| formula | space group | case | experiment | theory | remark | result |
|---|---|---|---|---|---|---|
| monoclinic ordered Hf0.5Ti0.5Se2 | P21/m | - | - | PBEsol | doubtful: the gap is so narrow that the bands may be inverted | harmonic average of the effective mass of holes over crystal directions 0.220 mₑ |
| alpha-CaAlF5 | C2/c | +3% shear strain between [001] and [010] | - | PBE | doubtful | harmonic average of the effective mass of holes over crystal directions 5.091 mₑ |
| monoclinic Bi3N8V3 | Pm | - | - | r2SCAN+D3(BJ) | - | harmonic average of the effective mass of holes over crystal directions 0.943 mₑ |
| monoclinic ordered Ge0.5Si0.5O2 | P21/c | uniaxial strain ∥ [010]: +1% | - | PW91 | doubtful: the differences between the cells may be largely numerical noise or rounding | harmonic average of the effective mass of holes over crystal directions 1.312 mₑ |
| cubic AgO3P | Fd-3m | - | - | PBE | doubtful: the gap is so narrow that the bands may be inverted | harmonic average of the effective mass of holes over crystal directions 1.589 mₑ |
| Na2SnWO6 | R-3 | - | - | PBEsol | - | harmonic average of the effective mass of holes over crystal directions 3.029 mₑ |
| monoclinic Ge2S2Sc2Te3 | Cm | at a pressure of 6 GPa | - | PBE | doubtful: the gap is so narrow that the bands may be inverted | harmonic average of the effective mass of holes over crystal directions 0.379 mₑ |
| monoclinic Al8SSe5Te2 | Pm | uniaxial strain ∥ [100]: +4.5% | - | PBE+D3(BJ) | - | harmonic average of the effective mass of holes over crystal directions 0.373 mₑ; E(ε) − E(0) 12.00 meV per atom; uniaxial stress (+ tensile, − compressive) 3.320 GPa |
| 2H-CuO2Sc | P63/mmc | under biaxial strain of -3% in the (0001) plane | - | PBEsol | doubtful | harmonic average of the effective mass of holes over crystal directions 1.566 mₑ; direction-averaged in-plane stress σip (positive for tension) -7.601 GPa |
| rhombohedral Mg2S4SeZn3 | R3m | uniaxial strain ∥ [11-20]: +1.5% | - | PBE | - | harmonic average of the effective mass of holes over crystal directions 0.625 mₑ; E(ε) − E(0) 0.986 meV per atom; uniaxial stress (+ tensile, − compressive) 1.009 GPa |
| orthorhombic BaHf2O6Sr | Imm2 | - | - | r2SCAN | doubtful | harmonic average of the effective mass of holes over crystal directions 1.977 mₑ |
| rhombohedral AlGa2InS6 | R3 | - | - | r2SCAN | - | harmonic average of the effective mass of holes over crystal directions 0.628 mₑ |
| tetragonal ordered GaP0.5As0.5 | P-4m2 | fixed Al2PAs cell | - | revTPSS | - | harmonic average of the effective mass of holes over crystal directions 0.155 mₑ |
| monoclinic BiSbSeTe2 | Cm | ε_biax = +3% in the (001) plane, all other strains zero | - | PBE+D3(BJ) | doubtful: the gap is so narrow that the bands may be inverted | harmonic average of the effective mass of holes over crystal directions 0.532 mₑ |
| Cu2O | Pn-3m | -1.2% biaxial strain in the (110) plane | unstrained Cu2O (Pn-3m): hole mass 0.61 m_e | PBEsol | - | harmonic average of the effective mass of holes over crystal directions 0.342 mₑ; E(ε) − E(0) 0.366 meV per atom; direction-averaged in-plane stress σip (positive for tension) -0.332 GPa |
| ordered W0.5Mo0.5S2 | - | two-dimensional (2D) nanosheet, uniaxially strained in-plane by -2%, normal to a shortest lattice vector | - | GFN1-xTB (tight binding) | doubtful | harmonic average of the effective mass of holes over crystal directions 0.821 mₑ |
| rhombohedral Na3S3SbSe | R3m | under biaxial strain of -0.75% in the (0001) plane | - | PBE+D3 | - | harmonic average of the effective mass of holes over crystal directions 0.938 mₑ |
| tetragonal Cl2LuO2Sc | P4mm | - | - | PBE+D3(BJ) | - | harmonic average of the effective mass of holes over crystal directions 0.972 mₑ |
| monoclinic ordered Ge0.25Si0.75O2 | C2 | uniaxial strain ∥ [010]: +0.8% | - | r2SCAN | - | harmonic average of the effective mass of holes over crystal directions 2.413 mₑ; E(ε) − E(0) 0.010 meV per atom; uniaxial stress (+ tensile, − compressive) 0.413 GPa |
| orthorhombic BaO6SrZr2 | Amm2 | - | - | PBE | doubtful | harmonic average of the effective mass of holes over crystal directions 1.342 mₑ |
| Al4HfTiO10 | Amm2 | - | - | LAK | - | harmonic average of the effective mass of holes over crystal directions 1.081 mₑ |
| rhombohedral Li2O6TiW | R3 | - | - | PBEsol+U | - | harmonic average of the effective mass of holes over crystal directions 1.969 mₑ |
| hexagonal I3P | P63 | - | - | LDA | - | harmonic average of the effective mass of holes over crystal directions 1.994 mₑ; Hill shear modulus 14.85 GPa; Hill-averaged Young's modulus 37.16 GPa; stiffness matrix element C11 48.00 GPa; stiffness matrix element C12 15.83 GPa |
| orthorhombic HfP2S6 | Fdd2 | ε_biax = +1% in the (001) plane, all other strains zero | - | PBEsol | - | harmonic average of the effective mass of holes over crystal directions 1.528 mₑ; E(ε) − E(0) 0.168 meV per atom; direction-averaged in-plane stress σip (positive for tension) 0.198 GPa |
| hexagonal ordered AlSe0.5S0.5 | P63mc | - | - | LDA | - | harmonic average of the effective mass of holes over crystal directions 0.465 mₑ |
| β-Lu2O7Si2 | - | - | - | PBEsol | - | harmonic average of the effective mass of holes over crystal directions 2.748 mₑ |
| demicheleite-(Cl) (BiClS) | - | at a pressure of 6 GPa | - | PBE+D3(BJ) | - | harmonic average of the effective mass of holes over crystal directions 0.522 mₑ |
| KLaHf2O6 | Fm-3m | - | - | r2SCAN | doubtful | harmonic average of the effective mass of holes over crystal directions 1.392 mₑ |
| hexagonal MoS2Se2W | P-6m2 | - | - | LDA (VWN) | - | harmonic average of the effective mass of holes over crystal directions 0.758 mₑ |
| tetragonal ordered Sn0.1Si0.4Ge0.5 | I-4 | uniaxial strain ∥ [100]: +2% | - | GFN1-xTB (tight binding) | - | harmonic average of the effective mass of holes over crystal directions 0.175 mₑ; E(ε) − E(0) 2.365 meV per atom; uniaxial stress (+ tensile, − compressive) 1.600 GPa |
| orthorhombic BeCd2S2Se | Imm2 | - | - | PBE | - | harmonic average of the effective mass of holes over crystal directions 0.337 mₑ |
| monoclinic Se2Si | C2 | under biaxial strain of -2% in the (001) plane | - | PBEsol | doubtful | harmonic average of the effective mass of holes over crystal directions 1.016 mₑ |